formula; symmetry; system; theory; result
1T-SnSSe; -; bromine substitutional on selenium (Br_Se), doped at 1 in 9, biaxially strained by +0.75% in the (0001) plane; PBE+D3(BJ); "a-axis length 3.782 Å; c-axis lattice parameter 5.967 Å; mean dopant-site bond length (CN = 3) 2.905 Å; relative change in volume per atom 2.091 %"
IrPtGe2; Pmc2_1; -; DFT (PBE); "a-axis length 3.723 Å; unit cell dimension b 6.273 Å; c-axis lattice parameter 5.597 Å; crystal density 13.53 g/cm3; average nearest-neighbor distance ⟨d_NN⟩ 2.489 Å; minimum interatomic distance 2.488 Å"